Y2B3C2 [Cmmm] was studied in DFT (PBE), where its formation energy equals -0.52 eV/atom.
CsMn2Cl6 [Fd-3m] was studied in DFT (PBE), where its formation energy equals -1.28 eV/atom.
PbSn2IF5 [Cm] was studied in r2SCAN+rVV10, where its formation energy equals -2.19 eV/atom.
WRe2Ni2Os [Pmma] was studied in DFT (r2SCAN), where its formation energy equals -0.01 eV/atom.